| compound | symmetry | system | functional | average volume per atom [Å^3/atom] |
|---|---|---|---|---|
| ZrCuGa | F-43m | - | r2SCANh | 18 |
| CuMg2ScTe4 | I-4 | - | r2SCAN+rVV10 | 32 |
| triclinic LaNiO2(O2) | #2 | - | r2SCAN+U | 13 |
| hexagonal Zr4AsN3 | #194 | - | DFT-r2SCAN | 14 |
| monoclinic Ni2TiSi2O8 | #14 | - | r2SCAN+U | 11 |
| orthorhombic Nb4Ni3Ge7 | #22 | - | DFT-r2SCAN | 15 |
| monoclinic Nb7Pd14PtAu5 | #8 | - | DFT-r2SCAN | 16 |
| orthorhombic La2IrI2 | #38 | spin polarisation off | DFT-r2SCAN | 41 |
| monoclinic Mg2CrVN4 | #10 | - | DFT-r2SCAN | 9 |
| orthorhombic Li3InGeSe5 | #33 | - | DFT-r2SCAN | 25 |
| triclinic CuMg12BS14 | #1 | - | r2SCANh | 21 |
| hexagonal CsNi3In5 | #191 | - | r2SCAN+rVV10 | 25 |
| trigonal Nb8C4Cl7 | #156 | - | r2SCAN+rVV10 | 17 |
| triclinic MoAs2Se | #2 | - | DFT-r2SCAN | 21 |
| cubic CaTa26C27 | #225 | - | DFT-r2SCAN | 11 |
| rhombohedral Hf2ZrW2C5 | #166 | - | DFT-r2SCAN | 12 |
| Ga2Nb5O10 | Amm2 | - | DFT-r2SCAN | 16 |
| tetragonal ordered Cd0.5Zn0.5Ga2Se2S2 | #111 | - | DFT-r2SCAN | 23 |
| monoclinic Cs4Li3SiSbAs2Te | #10 | spin polarisation off | r2SCAN+rVV10 | 33 |
| hexagonal Cs2Co3Sb3 | #193 | - | r2SCAN+rVV10 | 33 |
| LiZnGaSi3S3 | C2/m | - | r2SCAN+rVV10 | 20 |
| trigonal Tl4Hf5O12 | #147 | - | r2SCAN+rVV10 | 16 |
| Ti4Ta2Ga3C4 | P-6m2 | - | DFT-r2SCAN | 13 |
| orthorhombic CuPdSi2O6 | #51 | - | r2SCAN+U+rVV10 | 12 |